Computed values

Within r2SCAN with semicore states, an O atom (bonded to 2 In and 1 Ga at 1.84 to 2.19 Å) in amorphous InGaZnO4 of low density (5.24 g/cm³) (defect-free, quenched sample 8) (remark: such values missed their lab check; a learned potential made the glass) is found to have a quadrupole coupling C_Q of ¹⁷O of 4.49 MHz.